DFT results

hexagonal Sr2Mg6Ga3 (P-62m); r²SCAN (remark: metallic, and in good metals electrons carry most of the heat); Pugh's ratio B/G 1.92; compressional wave velocity 4.50 km/s; transverse sound velocity 2.50 km/s; v_m 2.78 km/s; characteristic Debye temperature Θ 280 K; theoretical minimum κ_L 0.60 W/(m K)
orthorhombic Y2Ga2GeSi (Amm2); r²SCAN (remark: metallic, and in good metals electrons carry most of the heat); Pugh's ratio B/G 1.73; compressional wave velocity 5.04 km/s; transverse sound velocity 2.88 km/s; v_m 3.20 km/s; characteristic Debye temperature Θ 351 K; theoretical minimum κ_L 0.81 W/(m K)
tetragonal CoAuAl2 (P4/mmm); r²SCAN (remark: metallic, and in good metals electrons carry most of the heat); Pugh's ratio B/G 2.21; compressional wave velocity 5.24 km/s; transverse sound velocity 2.78 km/s; v_m 3.11 km/s; characteristic Debye temperature Θ 387 K; theoretical minimum κ_L 1.0 W/(m K)
rhombohedral CrSiS3 (R-3); r2SCAN+rVV10; Pugh's ratio B/G 1.64; compressional wave velocity 5.00 km/s; transverse sound velocity 2.90 km/s; v_m 3.21 km/s; characteristic Debye temperature Θ 359 K; theoretical minimum κ_L 0.85 W/(m K)